First-principles data

ThLi$_8$Te$_6$ (R$\bar{3}$) | r2SCAN+rVV10 | volume per atom: 25 Å3/atom
PdRb$_2$GeO$_4$ (P4$_2$/m) | r2SCAN meta-GGA | heat of formation: -1.5 eV per atom
Sc4ZnSb5 (I4/m) | r2SCAN+rVV10 | volume per atom: 25 Å3/atom
Cd$_{13}$Mg$_2$Sr$_6$As$_{14}$ (P$\bar{3}$), element: Cd | a learned potential, harmonic, on a structure that the potential relaxed and DFT didn't | minimum optical mode frequency at Γ from a machine-learning force field (MLFF, imaginary modes negative): 35 1/cm | maximum phonon frequency at Γ from a machine-learned interatomic potential (no NAC): 264 1/cm | lowest phonon frequency at cell-doubling wavevectors from a machine-learning potential (negative if imaginary): 23 1/cm | frequency of the most unstable phonon mode with a machine-learned interatomic potential (negative, or 0 if all modes are stable): 0 1/cm | highest phonon frequency from a machine-learned interatomic potential: 267 1/cm | MLIP-predicted mean phonon wavenumber: 127 1/cm
Fe$_3$Te$_4$ (C2/m) | r2SCAN meta-GGA (remark: the magnetic order is undecided) | max. atomic moment: 3.08 μB | saturation magnetization: 0.00 T | magnitude of the spin polarisation of the Fermi-level density of states: 0.00 % | energy of the lowest non-ferromagnetic order relative to the ferromagnetic state: -84 meV per magnetic atom
Zr$_3$N$_4$ (trizirconium tetranitride) (P6$_3$/m), (21$\bar{3}$0) surface | r2SCAN meta-GGA | surface energy: 1.2 J/m^2
Sc3GeS2 (Immm), (103) surface | r2SCAN meta-GGA | vacuum work function: 3.4 eV
PrBO$_3$ (praseodymium orthoborate) (Pnma), (1 1 2) surface | r2SCAN meta-GGA | surface energy: 1.0 J/m^2
MnCuO$_3$ (P$\bar{1}$) | r2SCAN+U | shear modulus μ: 79 GPa | Young's modulus E: 205 GPa
AlNb$_4$ (Fmmm) | r2SCAN meta-GGA | net magnetization: 0.0 μB/atom
Ta$_2$SbO$_6$F$_3$ (P$\bar{3}$c1) | r2SCAN meta-GGA | heat of formation: -2.8 eV per atom
Cd$_{12}$Hg$_5$GeSe$_6$S$_{12}$ (P1) | DD-r2SCANH with spin-orbit coupling | DD-r2SCANH minimum direct gap minus fundamental gap: 0.15 eV